When gaseous Zr(OMe)3(SMe) (name: (methanethiolato)trimethoxozirconium) is calculated with B2GP-PLYP-D3(BJ)//ωB97X-D3(BJ) (remark: not checked against measurements), the vertical ionization energy is 8.31 eV and the adiabatic ionization energy is 7.82 eV.
When vacancy-mediated Ni diffusion in dimolybdenum carbide (Pbcn) (Mo-site substitution plus Mo vacancy, a < c < b cell convention) is calculated with RPBE on r2SCAN geometries (remark: not checked against measurements), the solute-vacancy binding energy (positive if they attract) is 0.37 eV.
We ran harmonic transition-state theory on optB88-vdW//rev-vdW-DF2 on the decomposition of adsorbed Si(CH$_{3}$)$_{3}$(OC(CH$_{3}$)(CHC(CH$_{3}$)(O))) to adsorbed acetylacetonate and adsorbed Si(CH$_{3}$)$_{3}$ on Ru(0001) (acac: acetylacetonate) (remark: the same calculation in rev-vdW-DF2 missed its lab check on barriers) and found that its log10 of the forward rate constant in s⁻¹ (200 °C) is 0.1, its log10 of the forward rate constant in s⁻¹ (300 °C) is 2.1, its log10 of the forward rate constant in s⁻¹ (400 °C) is 3.5, its log10 of the backward rate constant in s⁻¹ (300 °C, per site at unit coverages) is 3.4 and its log10 of the reaction probability per collision from the gas (300 °C) is 0.0.
When an isolated system of one neutral antimony atom and one neutral cesium atom (ΔE = E$_{pair}$ − ΣE_atom, lowest electronic state identified) is calculated with scalar-relativistic LDA (remark: not checked against measurements), the interaction energy (0.35 Å apart) is 9993.1 eV, the interaction energy (0.4 Å apart) is 6997.8 eV, the interaction energy (0.45 Å apart) is 5020.7 eV, the interaction energy (0.5 Å apart) is 3701.2 eV, the interaction energy (0.6 Å apart) is 2058.6 eV and the interaction energy (0.7 Å apart) is 1226.8 eV.
When the reaction PH2C(CH3)3(g) → PHC(CH3)3* + H* (dissociative adsorption) at neighbouring atoms of two dimers in one row (bare Si and bare Si) on Si(001)-(2×1) with all other surface sites capped by H (A = 2.36 nm² per surface cell) is calculated with r2SCAN+rVV10, the zero-point correction to the activation barrier (from the adsorbed state) is -0.10 eV, the zero-point correction to the transition-state energy (relative to the separated reactants) is -0.07 eV, the zero-point correction to the adsorption energy before reaction is 0.03 eV and the zero-point correction to the reaction energy (from the separated reactants to the product) is 0.00 eV.
We ran r2SCAN+SOC + Boltzmann transport with a constant mean free path on skutterudite LaOs$_{4}$Sb$_{12}$ (DFT-r2SCAN optimised crystal structure) (remark: not checked against measurements) and found that its transverse orbital magnetoresistance Δρ/ρ (averaged over three axes, with field times mean free path at 100 T nm) is 1.7 %, its transverse orbital magnetoresistance Δρ/ρ (averaged over three axes, with field times mean free path at 1000 T nm) is 47 %, its longitudinal orbital magnetoresistance Δρ/ρ (averaged over three axes, with field times mean free path at 100 T nm) is 0.76 % and its longitudinal orbital magnetoresistance Δρ/ρ (averaged over three axes, with field times mean free path at 1000 T nm) is 20 %.
We ran RPBE//rev-vdW-DF2 on Al(CH$_{3}$CH(CH$_{2}$)CH$_{3}$)_ads → Al_ads + CH$_{3}$CH(CH$_{2}$)CH$_{3}$_ads on RuAl(100) (Al termination) (remark: this method puts whole depositions too far uphill) and found that its reaction energy (each species adsorbed separately) is -0.33 eV.
When atomic N on the Si-terminated tetragonal MoSi2(112) surface (most favorable site of the most weakly adsorbed atom at a surface coverage of 4.8 N atoms per nm² (4 per supercell), the rest left on the surface) is calculated with rev-vdW-DF2, the largest displacement of a host atom (in the cell, from all its N atoms together) is 0.65 Å and the strain energy of the host lattice (in the cell, from all its N atoms together) is 1.78 eV.